Calculated properties

formula, space group, system, method, remark, result, lab value
Ir3Se8, R-3, (11-20) surface, r2SCAN+rVV10, -, work function 5.26 eV, -
CuPd(CN)4, Cmcm, -, r2SCAN+rVV10, -, largest atomic moment 0.70 μB; magnetisation 0.00 T; lead of parallel spins over the best other order -3 meV per magnetic atom, -
orthorhombic Pd3CuAl(151) surface, Cmcm, slab: large, the study of adsorption in BEEF-vdW (on RPBE's structures), -, spread of the adsorption energy of H over BEEF-vdW's ensemble 0.10 eV; spread of the adsorption energy of S over BEEF-vdW's ensemble 0.14 eV; spread of the adsorption energy of H less that of S over BEEF-vdW's ensemble 0.15 eV, -
monoclinic Zr6Ga2C, P21/c, -, r2SCAN, the magnetic order is undecided, magnetic moment 0.12 μB per atom, -
rhombohedral BaGa, R-3m, -, r2SCAN+rVV10, -, bulk modulus 20 GPa, -
pyrochlore La2Sn2O7(110) surface, -, -, band alignment in G0W0 (on r2SCAN's bands), -, electron affinity by G0W0 at the most stable face 2.24 eV, -
HoRuSi2, P21/m, (100) surface, r2SCAN, -, work function 3.19 eV, -
orthorhombic BaSi, Cmcm, -, r2SCAN+rVV10, -, bulk modulus 37 GPa, -
rh-In2O3, -, start: r²SCAN, GW (G0W0@r2SCAN), -, calculated band gap 3.09 eV, optical gap = 3.7 eV (corundum (α))
monoclinic Ba2Y(BO3)2Cl(001) surface, P21/m, -, r2SCAN, -, surface energy 0.36 J/m², -
triclinic CaAg7Cd4Ge4S16, P1, -, r2SCAN, -, magnetic moment 0.00 μB per atom, -
tetragonal AgGa2PSe2, I-4m2, -, r2SCAN+rVV10, -, calculated band gap 0.77 eV, -